optB88-vdW//rev-vdW-DF2 predicts that the reaction MoO2I2(g) + 3 CH3OH(g) → Mo(s) + 3 HCHO(g) + 2 H2O(g) + 2 HI(g) (remark: this method missed its lab check, putting depositions too far uphill) has an E_elec(products) − E_elec(reactants) of 4.25 eV, a free energy change of the reaction at 200 °C, 1 bar of each gas of 1.84 eV, a free energy change of the reaction at 300 °C, 1 bar of each gas of 1.44 eV and a free energy change of the reaction at 400 °C, 1 bar of each gas of 1.04 eV.